third transition state in the aqueous cleavage of the Si-Si bond of SiHF2-SiH3 (a cluster model of silicon) by water (helped by NH3), 3 further explicit waters, etchant at 1 mol/L, associative path; at this point: 2 H transfers by ωB97M-V/SMD//B3LYP-D4 → IAO atomic charge at the Si centre 1.78 e, IAO charge on the leaving Si -0.05 e